Compound, Space group, Functional, Result
SmIr2Si2, I4/mmm, r²SCAN, one-dimensional rms displacement of Sm atoms at 298 K 0.067 Å; one-dimensional rms displacement of Ir atoms at 298 K 0.055 Å; one-dimensional rms displacement of Si atoms at 298 K 0.062 Å
Y2Al3Si2, C2/m, r²SCAN, one-dimensional rms displacement of Y atoms at 298 K 0.067 Å; one-dimensional rms displacement of Al atoms at 298 K 0.091 Å; one-dimensional rms displacement of Si atoms at 298 K 0.074 Å